Calculated properties

## InI in Cmcm, +1.6% uniaxial strain along [010]
HSE06@PBE results
calculated band gap: 1.72 eV